PET-OMat-S (machine-learned potential) run on cubic Co4 P1 Sb3 Zr4 (P-43m) finished: heat of formation = -0.77 eV atom⁻¹
PBE run on rhombohedral S1 Se1 Sn2 (R-3m), R-3m atomic arrangement with 25% mixed pairs finished: heat of formation = -0.43 eV atom⁻¹
PBE+D3 run on SrAl3Ga (Cmme) finished: heat of formation = -0.30 eV atom⁻¹
PET-OMAD-S (machine-learned potential) run on tetragonal Cd2 Sn1 Te3 (I4/mmm) finished: heat of formation = -0.28 eV atom⁻¹
LDA run on rhombohedral Cs2 O3 S1 Sc2 (R-3m) finished: heat of formation = -2.64 eV atom⁻¹
SevenNet-l3i5 (machine-learned potential) run on monoclinic C1 N2 Nb2 W1 (Cm) finished: heat of formation = -0.59 eV atom⁻¹
RPBE run on SiTa (I-4m2) (remark: doubtful: it includes the strain energy of another functional's geometry) finished: heat of formation = 0.17 eV atom⁻¹
r2SCAN run on hexagonal Hg1 Li1 Sn1 (P6_3/mmc) (remark: doubtful: it includes the strain energy of another functional's geometry) finished: heat of formation = -0.15 eV atom⁻¹